- ordered Ga$_{0.5}$Al$_{1.5}$O$_{3}$ (R$\bar{3}$), (10$\bar{1}$1) slab, terminated by GaO over O: r2SCAN surface relaxation Δz of the outer Ga atoms (relative to the slab center, outward positive) -0.25 Å, surface relaxation Δz of the outer O atoms (relative to the slab center, outward positive) -0.02 Å
- BaC$_{2}$ (C2/c), (3 1 $\bar{1}$) slab, terminated by BaC$_{2}$ over BaC$_{2}$: r2SCAN surface relaxation Δz of the outer Ba atoms (relative to the slab center, outward positive) -0.11 Å
- YWN$_{3}$ (P2$_{1}$/m), (1 0 0) slab, terminated by N over Y: r2SCAN surface relaxation Δz of the outer N atoms (relative to the slab center, outward positive) -0.10 Å
- Ba2CuGe2O7 (P-421m), (201) surface, ending in O over O, O, O, Ge, Ge and Ba2O: r2SCAN surface relaxation Δz of the outer O atoms (relative to the slab center, outward positive) -0.54 Å